DFT results

1. ZnSbAs [#156]: DFT-PBEsol ρ$_{calc}$ 6.897 g/cm^3, mean nearest-neighbour distance 2.684 Å, lattice constant a 3.848 Å, lattice parameter c 4.920 Å, mean bond length between the Zn site and its 6 nearest neighbours 2.729 Å
2. GeIBr [C2/m]: r2SCAN+rVV10 ρ$_{calc}$ 4.697 g/cm^3, mean nearest-neighbour distance 2.759 Å, lattice constant a 13.73 Å, b 4.131 Å, lattice parameter c 7.124 Å, angle β between the conventional lattice vectors a and c 102.1 degrees
3. Ni-Au compound NiAu$_2$ [#139]: DFT (r2SCAN) ρ$_{calc}$ 16.51 g/cm^3, mean nearest-neighbour distance 2.637 Å
4. ZrNb$_3$MoN$_5$ (zirconium niobium molybdenum nitride) [#44]: DFT-PBEsol ρ$_{calc}$ 8.346 g/cm^3, mean nearest-neighbour distance 2.159 Å, lattice constant a 3.088 Å, b 4.345 Å, lattice parameter c 15.89 Å, mean bond length between the Mo site and its 6 nearest neighbours 2.192 Å
5. VCaRbI$_2$Cl$_4$ [#5], alternating spin-up and spin-down (001) planes: DFT-PBEsol ρ$_{calc}$ 3.182 g/cm^3, mean nearest-neighbour distance 2.588 Å
6. Pr$_2$O$_2$Te (praseodymium oxytelluride) [#164]: DFT-PBEsol ρ$_{calc}$ 7.322 g/cm^3, mean nearest-neighbour distance 2.507 Å, lattice constant a 3.955 Å, lattice parameter c 7.392 Å, mean bond length between the Te site and its 6 nearest neighbours 3.206 Å
7. Ca2CdO3 [C2/c]: hybrid DFT (HSE06) ρ$_{calc}$ 4.899 g/cm^3, mean nearest-neighbour distance 2.378 Å, lattice constant a 5.828 Å, b 10.13 Å, lattice parameter c 5.858 Å, angle β between the conventional lattice vectors a and c 109.4 degrees
8. C$_6$H$_8$As$_2$O$_4$ [#14]: r2SCAN+D3(BJ) ρ$_{calc}$ 2.265 g/cm^3, mean nearest-neighbour distance 1.160 Å, lattice constant a 3.192 Å, b 8.071 Å, lattice parameter c 16.73 Å, angle β between the conventional lattice vectors a and c 91.15 degrees
9. PdCu$_2$Si (palladium copper silicide) [#123]: DFT (r2SCAN) ρ$_{calc}$ 8.647 g/cm^3, mean nearest-neighbour distance 2.567 Å, lattice constant a 3.630 Å, lattice parameter c 3.813 Å, shortest interatomic distance involving Pd 2.567 Å
10. Ti-Ir-Cu compound Ti$_6$IrCu [#139]: DFT (r2SCAN) ρ$_{calc}$ 7.133 g/cm^3, mean nearest-neighbour distance 2.708 Å, lattice constant a 4.290 Å, lattice parameter c 13.74 Å, mean bond length between the Ir site and its 8 nearest neighbours 2.668 Å
11. NiAlSn [F-43m]: DFT (r2SCAN) ρ$_{calc}$ 6.633 g/cm^3, mean nearest-neighbour distance 2.552 Å, lattice constant a 5.893 Å, mean bond length between the Sn site and its 4 nearest neighbours 2.552 Å
12. Y$_2$GaAl$_4$Si (yttrium gallium aluminum silicide) [#38]: DFT (r2SCAN) ρ$_{calc}$ 4.190 g/cm^3, mean nearest-neighbour distance 2.743 Å, lattice constant a 4.553 Å, b 6.109 Å, lattice parameter c 10.93 Å, mean bond length between the Y site and its 12 nearest neighbours 3.091 Å
13. Ga$_2$Ir$_2$Fe$_2$TiZr [#115]: DFT (r2SCAN) ρ$_{calc}$ 11.48 g/cm^3, mean nearest-neighbour distance 2.611 Å, lattice constant a 4.287 Å, lattice parameter c 6.098 Å, mean bond length between the Ga site and its 8 nearest neighbours 2.631 Å
14. Ru7Pt [P-6m2]: DFT (r2SCAN) ρ$_{calc}$ 13.59 g/cm^3, mean nearest-neighbour distance 2.633 Å, lattice constant a 2.716 Å, lattice parameter c 17.26 Å, mean bond length between the Pt site and its 12 nearest neighbours 2.744 Å
15. Ta-Rh-Cu compound TaRhCu$_2$ [#59]: DFT (r2SCAN) ρ$_{calc}$ 12.46 g/cm^3, mean nearest-neighbour distance 2.572 Å, lattice constant a 4.462 Å, b 5.169 Å, lattice parameter c 4.749 Å, mean bond length between the Rh site and its 12 nearest neighbours 2.690 Å
16. TiMg$_2$PN$_4$ [#42]: DFT-PBEsol ρ$_{calc}$ 3.363 g/cm^3, mean nearest-neighbour distance 1.816 Å, lattice constant a 6.336 Å, b 6.341 Å, lattice parameter c 9.020 Å, mean bond length between the Ti site and its 4 nearest neighbours 2.006 Å
17. Au-Ni-In compound Au$_3$Ni$_4$In$_2$ [#12]: DFT-PBEsol ρ$_{calc}$ 13.37 g/cm^3, mean nearest-neighbour distance 2.624 Å, lattice constant a 7.977 Å, b 4.087 Å, lattice parameter c 8.131 Å, angle β between the conventional lattice vectors a and c 98.62 degrees
18. Fe-Zn-Sn compound Fe$_3$Zn$_2$Sn [#164]: DFT-PBEsol ρ$_{calc}$ 8.831 g/cm^3, mean nearest-neighbour distance 2.503 Å, lattice constant a 4.182 Å, lattice parameter c 5.178 Å, Fe-site bond distance averaged over the first neighbor shell 2.713 Å
19. Rh-Ga compound RhGa [#198], biaxial ε$_∥$ = -2%, (001) plane: DFT (r2SCAN) ρ$_{calc}$ 10.41 g/cm^3, mean nearest-neighbour distance 2.487 Å, shortest bond length from Ga to its first coordination sphere 2.487 Å, longest Ga–neighbour distance in the first coordination sphere 3.018 Å, out-of-plane strain normal to (001) 2.076 %
20. Mg$_2$SnSe$_4$ (magnesium tin selenide) [#121]: hybrid DFT (HSE06) ρ$_{calc}$ 3.945 g/cm^3, mean nearest-neighbour distance 2.547 Å, lattice constant a 6.069 Å, lattice parameter c 11.05 Å, mean bond length between the Se site and its 3 nearest neighbours 2.566 Å
21. MgSrSCl$_2$ [#10]: r2SCAN+rVV10 ρ$_{calc}$ 2.918 g/cm^3, mean nearest-neighbour distance 2.640 Å, lattice constant a 7.034 Å, b 3.938 Å, lattice parameter c 9.317 Å, angle β between the conventional lattice vectors a and c 108.6 degrees
22. MgHg3S2TeSe [Pm]: DFT (r2SCAN) ρ$_{calc}$ 6.561 g/cm^3, mean nearest-neighbour distance 2.569 Å, lattice constant a 7.072 Å, b 4.330 Å, lattice parameter c 7.412 Å, angle β between the conventional lattice vectors a and c 90.14 degrees
23. Nb$_3$ZrBi$_2$P$_2$ (niobium zirconium bismuth phosphide) [#156]: DFT (r2SCAN) ρ$_{calc}$ 8.717 g/cm^3, mean nearest-neighbour distance 2.611 Å, lattice constant a 3.769 Å, lattice parameter c 13.16 Å, mean bond length between the Nb site and its 3 nearest neighbours 2.471 Å
24. FeTe [P63/mmc]: DFT (r2SCAN) ρ$_{calc}$ 7.627 g/cm^3, mean nearest-neighbour distance 2.658 Å, lattice constant a 4.254 Å, lattice parameter c 5.098 Å, mean bond length between the Fe site and its 6 nearest neighbours 2.694 Å; vs experimental value: a = 3.8, c = 5.651 Å (NiAs type, 298 K); FeTe (P4/nmm): density = 6.8 g/cm³